Simulation summary

At the r2SCAN, intrinsic part, bands filled at 300 K level, InBi3 [P-3m1] shows a σ$_{SH}$ (r2SCAN, spin ∥ spin current) of 159 ħ/e S/cm and a spin-Hall conductivity (SHC) at the r²SCAN level of 617 ħ/e S/cm.